Calculated properties

compound & symmetry & method & small-sphere absorption in water over the 400–700 nm range [μm²/μm³] & small-sphere absorption in water over the 700–1350 nm range [μm²/μm³] \\
\hline
Th$_2$OsZn & P2$_1$/m & r²SCAN & 14 & 4.4 \\
Ag$_8$Zn$_2$In & C2/m & r²SCAN & 22 & 1.0 \\